DFT results

| formula | symmetry | system | functional | remark | result |
|---|---|---|---|---|---|
| CrSCl (chromium thiochloride) | Pmmn, #59 | neutral Cu interstitial, supercell of 24 atoms | MS-B86bl | - | net spin moment of the cell 25 μB; largest spin moment on one atom 3.133 μB |
| LN-type zinc metatitanate | - | Re replacing Ti, 1-in-8 replacement | DFT-r2SCAN | - | net spin moment of the cell 3 μB |
| h-yttrium indate | - | Dy replacing Y (site 2 of 2), 1-in-6 replacement | DFT-r2SCAN | - | net spin moment of the cell 5 μB; largest spin moment on one atom 4.833 μB |
| chalcopyrite zinc tin diphosphide | - | Nb replacing Sn, 1-in-8 replacement | DFT-PBEsol | - | net spin moment of the cell 0.941 μB; largest spin moment on one atom 0.501 μB |
| ZnCrAlS4 | Imma, #74 | neutral Cr antisite on the Al site, supercell of 28 atoms | DFT-PBEsol | - | net spin moment of the cell 15 μB; largest spin moment on one atom 2.747 μB |
| Mg2ScNbO6 | R3, #146 | Hf replacing Nb, 1-in-4 replacement | r2SCAN+D3(BJ) | - | net spin moment of the cell 1 μB; largest spin moment on one atom 0.175 μB |
| CsMnCl3 | Pm-3m | Bi substituting for Mn, 1 in 8 | r2SCAN+rVV10 | - | net spin moment of the cell 4 μB; largest spin moment on one atom 4.533 μB |
| BaCrP2O7 | P-1, #2 | Au replacing Cr, 1-in-4 replacement | DFT-PBEsol | - | net spin moment of the cell 11 μB; largest spin moment on one atom 3.221 μB |
| MgVSiO5 | Cc | neutral Si-on-V antisite, 32-atom cell | DFT-PBEsol | - | net spin moment of the cell 3 μB; largest spin moment on one atom 0.784 μB |
| K3CuC4N4 | R3c, #161 | neutral N antisite on the C site (3-fold site), supercell of 24 atoms | DFT-r2SCAN | - | net spin moment of the cell 1 μB; largest spin moment on one atom 0.197 μB |
| ZrTiO4 | P2/c | Y substituting for Zr, 1 in 4 | DFT-PBEsol | doubtful: the moment doesn't fit the electron count, so bands are partly filled on this k-mesh | net spin moment of the cell 0.661 μB; largest spin moment on one atom 0.061 μB |
| triclinic bismuth orthotantalate | - | Cd replacing Bi (site 1 of 2), 1-in-4 replacement | mBJ | - | net spin moment of the cell 1 μB; largest spin moment on one atom 0.262 μB |
| BeZnSn2As4 | I-4, #82 | Bi replacing Sn (site 1 of 2), 1-in-10 replacement | PBEsol+U | doubtful: the moment doesn't fit the electron count, so bands are partly filled on this k-mesh | net spin moment of the cell 0.805 μB; largest spin moment on one atom 0.065 μB |
| HCrO2 | Pc, #7 | Ni replacing Cr, 1-in-12 replacement | BEEF-vdW | doubtful: the moment doesn't fit the electron count, so bands are partly filled on this k-mesh | net spin moment of the cell 0.861 μB; largest spin moment on one atom 2.790 μB |
| CaCdPH | P63mc | neutral H vacancy, 32-atom cell | DSH | - | net spin moment of the cell 1 μB; largest spin moment on one atom 0.119 μB |
| HfZr2SnS8 | P3m1, #156 | Br replacing S (site 1 of 8), 1-in-24 replacement | DFT (LDA) | doubtful: the moment doesn't fit the electron count, so bands are partly filled on this k-mesh | net spin moment of the cell 0.560 μB; largest spin moment on one atom 0.066 μB |